r2SCAN+rVV10 run on α-cristobalite SiO2(101) surface with 4.9 single silanol groups per nm², band of the symmetric C-H stretch of CH3 bonded to C (2 modes per cell) at the reacting site after the step O-SiMe3* + AlMe2(OiPr) → O-AlMe(OiPr)* + SiMe4 (earlier: SiMe3(NMe2) binds at O-H and loses NMe2 as HNMe2), cell covering 1.6 square nanometres (remark: the product may have lower forms) finished: d_avg of the bonds involved in the stretching mode = 1.093 Å, bond-parallel Cartesian force constant k∥ between the two bonded atoms = 29.8 eV/Å²